| Formula | Symmetry | Functional | Principal component of the electric field gradient at the manganese site [×10²¹ V/m²] | Mn quadrupolar asymmetry parameter η_Q | Magnitude of e²qQ/h at the Mn site [MHz] | Position of the highest-frequency peak in the manganese NQR spectrum [MHz] | Principal component of the electric field gradient at the tin site [×10²¹ V/m²] | Sn quadrupolar asymmetry parameter η_Q |
|---|---|---|---|---|---|---|---|---|
| Sr2MnSnSe5 | Cmc21 | r2SCAN+rVV10 | 5.18 | 0.69 | 41.3 | 11.5 | -6.28 | 0.26 |